{"formula": "α-cristobalite SiO2(101) with 4.9 Q³ silanols/nm²", "case": "C atom (in C12H34N4Zr; bonded to 3 H and N; C-N 1.45 Å) of reacted Zr(NEtMe)4 (turned into C12H34N4Zr (with H2 from the slab, on O)), surface concentration Γ = 0.61 nm⁻²", "xc": "PBEsol ΔSCF on r²SCAN+rVV10 geometries", "remark": "not checked against measurements; other products may be lower", "C 1s photoemission binding-energy shift ΔEb from the C site bonded to 3 H and N in an isolated TEMAZr molecule [eV]": 1.17}
{"formula": "clean Ru(0001) surface", "case": "C atom (bonded to 2 H, and to 3 Ru of the surface) of intact adsorbed CH2, surface concentration Γ = 0.99 nm⁻²", "xc": "PBEsol ΔSCF on r²SCAN+rVV10 geometries", "remark": "not checked against measurements", "shift in C 1s core ionisation energy (binding energy plus adsorbate-free surface work function) relative to carbon attached to 4 H in CH4 gas [eV]": -1.95}
{"formula": "amorphous HfO2 with 6.7 OH groups/nm²", "case": "C atom (bonded to H, N and C; one of 2 alike) of intact adsorbed pyridine, surface concentration Γ = 0.84 nm⁻²", "xc": "PBEsol ΔSCF on r²SCAN+rVV10 geometries", "remark": "not checked against measurements; one small patch, and a learned potential made the glass", "core-level C 1s binding-energy shift (relative to C bonded to H, N and C in gaseous pyridine) [eV]": -0.95}